Computed values

- gas-phase dissociative ionization e⁻ + GeH2Ph → GeH2 + Ph⁺ + 2 e⁻: B2GP-PLYP-D3(BJ)//ωB97X-D3(BJ) (remark: not checked against measurements) thermochemical reaction threshold ΔE(0 K) 10.91 eV
- GeI$_3$⁺ formation from gas-phase GeBrI$_3$ (e⁻ + GeBrI$_3$ → GeI$_3$⁺ + Br + 2e⁻): CCSD(T)//ωB97X-D3(BJ) (remark: not checked against measurements) thermochemical reaction threshold ΔE(0 K) 10.47 eV
- H-loss channel forming SbF$_2$⁻ in DEA to gaseous SbHF$_2$: CCSD(T)//ωB97X-D3(BJ) (remark: not checked against measurements) thermochemical reaction threshold ΔE(0 K) 1.32 eV
- BBr$_2$BBr⁺ formation from gas-phase B$_2$Br$_4$ (e⁻ + B$_2$Br$_4$ → BBr$_2$BBr⁺ + Br + 2e⁻), parent molecule: diboron tetrabromide: r2SCAN-D4//ωB97X-D3(BJ) (remark: not checked against measurements) thermochemical reaction threshold ΔE(0 K) 11.36 eV
- SiFI2⁺ + H + 2e⁻ channel in electron ionization of gaseous SiHFI2: CCSD(T)//ωB97X-D3(BJ) (remark: not checked against measurements) thermochemical reaction threshold ΔE(0 K) 11.26 eV
- gas-phase DI process e⁻ + HfF(OH)$_3$ → 2e⁻ + HfF(OH)$_2$⁺ + OH: B2GP-PLYP-D3(BJ)//ωB97X-D3(BJ) (remark: not checked against measurements) thermochemical reaction threshold ΔE(0 K) 12.62 eV
- the gas-phase dissociative electron attachment e⁻ + AlH3(OMe2) → AlH2(OMe2)⁻ (as loosely held pieces) + H: PBE0-D3(BJ)//ωB97X-D3(BJ) (remark: not checked against measurements) thermochemical reaction threshold ΔE(0 K) 3.10 eV
- H-loss channel forming CF$_2$⁻ in DEA to gaseous CHF$_2$: PBE0-D3(BJ)//ωB97X-D3(BJ) (remark: not checked against measurements) thermochemical reaction threshold ΔE(0 K) 2.58 eV